Ge6Si3C [R3m] by r2SCAN => volume 20 Å³ per atom
Mg3Cd2HgSe6 [P3m1] by BLYP => volume 30 Å³ per atom
MnCo2B4 [Immm], spins up-up-down-down by LDA => volume 7 Å³ per atom
B2 RhAl, -1% biaxial strain in the (110) plane by PET-MAD-S 1.6 (machine-learned potential) => volume 13 Å³ per atom